monoclinic Sc3Ni7P4 in C2/m, Mn at the Ni position (MnNi) (site 2 of 4), 1 out of 14 by r2SCAN+rVV10 -> average DOS within approximately ±0.4 eV of the Fermi level 0.523 states/eV per atom, degree of spin polarisation around EF 4.54 %, net spin magnetisation per cell 4.237 μB, maximum local spin moment 3.340 μB
monoclinic TiSn2PtSe8 in P2/m by r2SCAN+rVV10+SOC -> average DOS within approximately ±0.4 eV of the Fermi level 0.235 states/eV per atom
trigonal NbSnS2Se2 in P-3m1, neutral Se-site vacancy (VSe), periodic cell with 24 atoms by LDA -> average DOS within approximately ±0.4 eV of the Fermi level 0.271 states/eV per atom
monoclinic Sc3As2Se in C2/m by HSEsol -> average DOS within approximately ±0.4 eV of the Fermi level 0.244 states/eV per atom